Within r²SCAN, CdGaAsS (space group R3m) (+1% biaxial strain in the (0001) plane) is found to have a strain perpendicular to the (0001) plane of -0.578 %. Within HSE, MgHgZn2S4 (space group R3m) (+1.2% biaxial strain in the (0001) plane) is found to have a strain perpendicular to the (0001) plane of -0.853 %. Sc2AlF9 (space group P-3m1) (-0.8% biaxial strain in the (0001) plane) was studied in r²SCAN, where its strain perpendicular to the (0001) plane equals 1.015 %. Within r2SCAN+D3(BJ), InTe (space group R3m) (-4.5% biaxial strain in the (0001) plane) is found to have a strain perpendicular to the (0001) plane of 3.178 %. Within r²SCAN, CuPt-ordered GaAlAs2 (+0.75% biaxial strain in the (0001) plane) is found to have a strain perpendicular to the (0001) plane of -0.343 %. MgYScHfO6 (space group R3) (-1.2% biaxial strain in the (0001) plane) was studied in r²SCAN, where its strain perpendicular to the (0001) plane equals 0.963 %. Mg2Co3Ga (space group R-3m) (+2% biaxial strain in the (0001) plane) was studied in r²SCAN, where its strain perpendicular to the (0001) plane equals -0.746 %. MgCdZnS3 (space group P3m1) (-3.6% biaxial strain in the (0001) plane) was studied in r²SCAN, where its strain perpendicular to the (0001) plane equals 2.711 %. Within r²SCAN, CoNi3 (space group R-3m) (+1.6% biaxial strain in the (0001) plane) is found to have a strain perpendicular to the (0001) plane of -0.868 %. Cd2Hg3Te5 (space group R3m) (-2% biaxial strain in the (0001) plane) was studied in r²SCAN, where its strain perpendicular to the (0001) plane equals 1.637 %. SnGeSeTe (space group R3m) (+1.5% biaxial strain in the (0001) plane) was studied in r²SCAN, where its strain perpendicular to the (0001) plane equals -1.916 %. Cd2Mg3S2Te3 (space group R3m) (-1% biaxial strain in the (0001) plane) was studied in HSE, where its strain perpendicular to the (0001) plane equals 0.761 %. Within r2SCAN+D3(BJ), Zr2S2SeTe (space group P3m1) (+1% biaxial strain in the (0001) plane) is found to have a strain perpendicular to the (0001) plane of -0.532 %. Within HSE, MgZn4Se3Te2 (space group R3m) (+1% biaxial strain in the (0001) plane) is found to have a strain perpendicular to the (0001) plane of -0.604 %. Within r²SCAN, LaBiAl2O6 (space group R3) (+3% biaxial strain in the (0001) plane) is found to have a strain perpendicular to the (0001) plane of -1.196 %. GaAlBAs3 (space group P3m1) (+1.5% biaxial strain in the (0001) plane) was studied in r²SCAN, where its strain perpendicular to the (0001) plane equals -0.577 %. NiAs-type PtSn (-0.75% biaxial strain in the (0001) plane) was studied in r²SCAN, where its strain perpendicular to the (0001) plane equals 0.458 %. Within r2SCAN+D3(BJ), Sn2SSeTe2 (space group P3m1) (+1% biaxial strain in the (0001) plane) is found to have a strain perpendicular to the (0001) plane of -1.193 %. Within r²SCAN, ScCu2GaO4 (space group P-3m1) (+1.5% biaxial strain in the (0001) plane) is found to have a strain perpendicular to the (0001) plane of -0.719 %. Within r2SCAN+D3(BJ), HfZrS3Te (space group P3m1) (+1.5% biaxial strain in the (0001) plane) is found to have a strain perpendicular to the (0001) plane of -0.714 %. Within r2SCAN+D3(BJ), ZrPtS3Te (space group P3m1) (-0.5% biaxial strain in the (0001) plane) is found to have a strain perpendicular to the (0001) plane of 0.385 %. Al2BAs3 (space group P3m1) (+2% biaxial strain in the (0001) plane) was studied in r²SCAN, where its strain perpendicular to the (0001) plane equals -0.825 %. Within r²SCAN, Mg4ZnO5 (space group R-3m) (+1.6% biaxial strain in the (0001) plane) is found to have a strain perpendicular to the (0001) plane of -0.698 %. Within r2SCAN+rVV10, WMo2O8 (space group P-3m1) (-1.5% biaxial strain in the (0001) plane) is found to have a strain perpendicular to the (0001) plane of 2.940 %.